Calculated properties

r2SCAN run on N substituting for O at the (110) twin boundary in monoclinic HfO2, substituting on the most open O site, charge -1, one solute atom per 1.15 nm² (remark: not checked against measurements; no finite-size charge correction) finished: energy of the segregated solute minus that of the solute on a substitutional site in bulk HfO2 = 0.01 eV